Computed values

formula & space group & method & mass per unit volume [g cm⁻³] & energy relative to the most stable decomposition products [meV/atom] & cohesive energy per atom [eV/atom] & DOS(E_F) [per eV per atom] \\
\hline
ThIr₂B₃ & P6/mmm, no. 191 & DFT (r2SCAN) & 13.48 & 765 & 6.45 & 0.53 \\